First-principles data

HSE06 run on Fe4Co3Pd(100) slab [I4/mmm], 5.8 Å thick film (remark: doubtful: it includes the strain energy of another functional's geometry) finished: surface energy σ = 2.2 J/m²